DFT results

Calculations on Fm-3m LaN (100) deposited on Fm-3m MgSe (100) with r2SCAN+rVV10 yield an interfacial work of separation of 1.17 J/m², a shortest nearest-neighbor distance across the interface of 2.39 Å and an interface dipole of -2.53 eV.

With r2SCAN+rVV10, we obtain for a film of Ir (111) on scheelite-structured BaWO4 (101) (remark: this method failed a lab check: a work of adhesion's change between two substrates) an interfacial work of separation of 0.610 J/m², a metal–substrate work of adhesion W_a (not exceeding 2σ_metal) of 0.609 J/m² and a Young's contact angle of 142 deg.